Within RPBE//rev-vdW-DF2, N2H4 adsorbed on Mo/N-terminated β-Mo2N(001) (remark: the same calculation in rev-vdW-DF2 missed its lab check) is found to have an adsorption energy, with more negative values meaning stronger binding of -0.84 eV and an energy of formation from NH3(g) and H2(g) of 1.18 eV.
RuCpEt(CO)2 adsorbed on Ru(0001), with a full layer of H in fcc hollows (molecular adsorption, coverage 0.99 nm⁻²) was studied in vdW-DF2 (remark: not checked against measurements), where its E_ad (negative values indicate attraction to the surface) equals -0.58 eV.